Simulation summary

formula & system & method & remark & result \\
\hline
OH-terminated amorphous Al$_{2}$O$_{3}$ (7.2 OH nm⁻²) & reaction MoCl5 → MoCl4* + Cl* at a full inhibitor layer of trichloro(propyl)silane (bound by Si(nPr)Cl3 + H* → SiC3H7Cl2* + HCl; 2.7 per nm²), 1.11 nm² periodic slab, gas held at 10 Pa & transition-state theory on rev-vdW-DF2//r2SCAN+rVV10 & not checked against measurements; from a constrained structure, not a true saddle; one patch of a glass that a learned potential made; the slab has a lower form; with estimated vibrations & log10 of the rate constant of the reaction from the adsorbed state in s⁻¹ (400 °C) -1.2 \\
TiN(100) (clean surface) & reaction thiophene → C4H3S* + H* (by C-H scission, with the H going to the surface's N), 1.16 nm² periodic slab, gas held at 10 Pa & transition-state theory on optB88-vdW//r2SCAN+rVV10 & r2SCAN+rVV10 missed its lab check on sticking probabilities; its electronic state is in doubt; with estimated vibrations & log10 of the rate constant of the reaction from the adsorbed state in s⁻¹ (250 °C) -0.3 \\
SiOCH, modeled as methylated amorphous SiO$_{2}$ with 2.8 Si-CH$_{3}$ and 1.4 OH per nm² & reaction [C5H9O2]* + Ru(EtCp)2 → EtCp* + [C5H9O2]Ru(EtCp) (Ru(EtCp)2 = bis(ethylcyclopentadienyl)ruthenium) at a full inhibitor layer of pivalic acid (bound by tBuCOOH + OH* → C5H9O2* + H2O; 0.7 per nm²), 1.45 nm² periodic slab, gas held at 10 Pa & transition-state theory on HSE06-D3(BJ)//r2SCAN+rVV10 & not checked against measurements; a higher saddle may lie on the way; from a constrained structure, not a true saddle; one patch of a glass that a learned potential made; the slab may have a lower form; with estimated vibrations & log10 of the rate constant of the reaction from the adsorbed state in s⁻¹ (250 °C) -30.4 \\
clean ruthenium (0001) surface & reaction [C2H3O2]* + HfCp(NMe2)3 → NMe2* + [C2H3O2]Hf(C5H5)(NMe2)2* (HfCp(NMe2)3 = (cyclopentadienyl)tris(dimethylamido)hafnium) at a full inhibitor layer of acetic acid (bound by AcOH → C2H3O2* + ½ H2; 7.6 per nm²), 1.57 nm² periodic slab, gas held at 10 Pa & transition-state theory on optB88-vdW//r2SCAN+rVV10 & not checked against measurements; from a constrained structure, not a true saddle; with estimated vibrations & log10 of the rate constant of the reaction from the adsorbed state in s⁻¹ (250 °C) -48.9 \\
amorphous Si3N4 with 4.3 NH2 and 4.3 NH per nm² & reaction [C2H3O2]* + HfCl4 → Cl* + [C2H3O2]HfCl3 at a full inhibitor layer of acetic acid (bound by AcOH + NH2* → C2H3O2* + NH3; 4.3 per nm²), less one molecule per cell,, 1.16 nm² cell, gas at 10 Pa & transition-state theory on ωB97M-V//r2SCAN+rVV10 & not checked against measurements; its edge-sharing tetrahedra may be unusually reactive; one patch of a glass that a learned potential made; the slab has a lower form; with estimated vibrations & log10 of the rate constant of the reaction from the adsorbed state in s⁻¹ (250 °C) -10.1 \\
Cu(100), with half a layer of Cl in fourfold hollows (c(2×2)) & reaction BuSH → SBu* + H* (by S-H scission, on the surface's metal atoms; BuSH = butanethiol), 1.01 nm² cell, gas at 10 Pa & transition-state theory on optB88-vdW//r2SCAN+rVV10 & r2SCAN+rVV10 missed its lab check on sticking probabilities; other bonds change too; with estimated vibrations & log10 of the rate constant of the reaction from the adsorbed state in s⁻¹ (250 °C) -3.7 \\
clean molybdenum (110) surface & reaction SiMe3(OMe) → SiMe3* + OMe* (SiMe3(OMe) = methoxytrimethylsilane), 1.12 nm² periodic slab, gas held at 10 Pa & transition-state theory on rev-vdW-DF2//r2SCAN+rVV10 & this method missed its lab check on sticking probabilities & log10 of the rate constant of the reaction from the adsorbed state in s⁻¹ (250 °C) 7.1 \\
amorphous HfO2 with 6.7 OH per nm² & reaction O-H* + HfI4 → O-HfI3* + HI at a full inhibitor layer of butanethiol (bound by BuSH + OH* → C4H9S* + H2O; 3.3 per nm²), 1.19 nm² cell, gas at 10 Pa & transition-state theory on rev-vdW-DF2//r2SCAN+rVV10 & not checked against measurements; one patch of a glass that a learned potential made; with estimated vibrations & log10 of the rate constant of the reaction from the adsorbed state in s⁻¹ (250 °C) -0.2 \\
H-capped silicon (100)-(2×1) surface, one H on each atom of the dimers & reaction Mo(MeCp)(CO)2(NO) → Mo(CO)2(NO)* + MeCp* (opening one of the surface's Si-Si bonds; Mo(MeCp)(CO)2(NO) = dicarbonyl(methylcyclopentadienyl)(nitrosyl)molybdenum), 1.18 nm² periodic slab, gas held at 10 Pa & transition-state theory on optB88-vdW//r2SCAN+rVV10 & r2SCAN+rVV10 missed its lab check on sticking probabilities; a lower path may exist; with estimated vibrations & log10 of the rate constant of the reaction from the adsorbed state in s⁻¹ (250 °C) -14.0 \\
bare W(110) & reaction [C5H14NSi]* + Ru(EtCp)2 → EtCp* + [C5H14NSi]Ru(EtCp)* (Ru(EtCp)2 = bis(ethylcyclopentadienyl)ruthenium) at a full inhibitor layer of (dimethylamino)trimethylsilane (bound by SiMe3(NMe2) → SiC5H14N* + ½ H2; 2.0 per nm²), 1.48 nm² cell, gas at 10 Pa & transition-state theory on rev-vdW-DF2//r2SCAN+rVV10 & not checked against measurements; from a constrained structure, not a true saddle; with estimated vibrations & log10 of the rate constant of the reaction from the adsorbed state in s⁻¹ (250 °C) -36.0 \\